Calculated properties

m-HfO2, (S_O + Sn_Hf) complex, charge +1, spin 1/2, on the O site with 3 Hf at a mean 2.08 Å, about C1 symmetry, nucleus: Hf with 6 O at 2.03 to 2.23 Å and 1 S at 2.82 Å, 2.82 Å from the atom with the most spin by HSE06 hybrid DFT (remark: this charge is never the stable one; the isotropic part lacks core polarization) -> ¹⁷⁷Hf isotropic hyperfine parameter a_iso 7.17 MHz, ¹⁷⁷Hf anisotropic hyperfine parameter b (A∥ = a + 2b) 4.13 MHz